r2SCAN gives Al3LiSi6 [Pmma] a bulk modulus of 85 GPa.

r2SCAN gives PtNiS2(010) [Pmna] (non-spin-polarized) (remark: may be polar) a surface energy of 1.31 J/m².

r²SCAN+rVV10 gives LiCs2As7(10-14) [R3m] (remark: perhaps lowered by a distortion) a surface energy of 0.22 J/m².

r2SCAN gives Mo2SiAs(20-21) [P-6m2] a surface energy of 2.14 J/m².

HSE06 gives AlCdMgNaTe4 [I-4] a calculated least direct gap of 2.50 eV, a density of 4.19 g/cm³ and an energy above competing phases of 15 meV/atom.

Boltzmann equation in r²SCAN+U predicts that NiMg4O5 [I4/mmm] (temperature: 300) (remark: without scattering by spins) has a mean lattice thermal conductivity in r2SCAN+U at 300 K of 30.7 W/(m K), a lattice thermal conductivity in its worst direction at 300 K by the Boltzmann equation in r2SCAN+U of 23.82 W/(m K) and a ratio of the best direction's lattice thermal conductivity to the worst's at 300 K by the Boltzmann equation in r2SCAN+U of 1.43.

HSE06 gives ordered HgGeAs0.5P1.5 [C2] a calculated band gap of 0.49 eV.

strained cells' stresses (r²SCAN+rVV10) gives ordered RbNaSnSbBr0.5Cl0.5 [P-3m1] a longitudinal modulus, as AMSET was given it of 45 GPa.

r2SCAN predicts that Al4Pt [Cmmm] has a spin polarisation of the current, negative for the minority spin of 0.00 %, a lowest plasma frequency of any direction of 5.39 eV, a highest plasma frequency of any direction of 6.84 eV, a resistivity times mean free path of 13.0 10⁻¹⁶ Ω m², a resistivity times mean free path, along the best axis of 10.6 10⁻¹⁶ Ω m² and a resistivity times mean free path, along the worst axis of 15.3 10⁻¹⁶ Ω m².

r²SCAN+U predicts that TiMnBi2O6(001) [Pc] (remark: may be polar) has a surface energy of 0.96 J/m².

r2SCAN predicts that ordered CsRb0.5K0.5HfMoN4(111) [P21] (remark: may be polar) has a surface energy of 1.11 J/m².

r2SCAN predicts that CuSi2P3(010) [Cc] has an ionization energy of 4.97 eV.

r2SCAN predicts that AlInMgS4 [Imma] has a magnetic moment of 0.00 μB per atom.

r2SCAN predicts that Ba3Hg3Sb4 [I-43d] has a volume of 32.5 Å³ per atom.

r²SCAN+U gives ordered Cd0.5Zn1.5Ni2PdPtO8 [Pmm2] a largest atomic moment of 1.69 μB, a magnetisation of 0.00 T and a lead of parallel spins over the best other order of -4 meV per magnetic atom.

r2SCAN gives Si13As9 [P2/m] a density of 2.98 g/cm³, an energy above competing phases of 30 meV/atom and a cohesive energy of 4.00 eV/atom.

r²SCAN+D4 gives ordered LaAlTe0.5Se2.5 [Amm2] a shear modulus of 36 GPa and a Young's modulus of 92 GPa.

r2SCAN gives the (01-12) surface of Fe7Co2 [P-3m1] a work function of 4.37 eV.

r²SCAN, from the Fermi surface gives In3Li2Ge3 [Imm2] a mean plasma frequency of 4.00 eV.

r2SCAN predicts that scandium oxysulfide(21-30) [P63/mmc] has a surface energy of 1.14 J/m².

r²SCANh gives Sn2Cd2GeTe3SeS [P3m1] a calculated least direct gap of 1.09 eV, a calculated band gap with spin-orbit coupling of 0.93 eV, a density of 5.75 g/cm³ and an energy above competing phases of 54 meV/atom.

Boltzmann equation in r²SCAN+U, with Fe's mass set to 27 gives Al3FeO6 [R3] (temperature: 300, grain: 20, mass of: Fe, mass: 27.0) (remark: without scattering by spins) a lattice thermal conductivity along b at 300 K by the Boltzmann equation in r2SCAN+U, with one element's mass changed of 23.95 W/(m K), a lattice thermal conductivity along c at 300 K by the Boltzmann equation in r2SCAN+U, with one element's mass changed of 23.77 W/(m K) and a mean lattice thermal conductivity in grains of 20 nm at 300 K by the Boltzmann equation in r2SCAN+U, with one element's mass changed of 8.85 W/(m K).

HSE06 predicts that PoTe3O12 [R-3] (temperature: 300) has a lattice thermal conductivity along c at 300 K by the Boltzmann equation in HSE06 of 44.05 W/(m K).

r²SCAN's bands fitted to HSE06's (with spin-orbit coupling) predicts that TaCuAg2Te4 [P-42m] (temperature: 600, bands: hse06, carriers: electrons, doping: 19) has a band gap of the bands used, in HSE06 with spin-orbit coupling of 1.71 eV.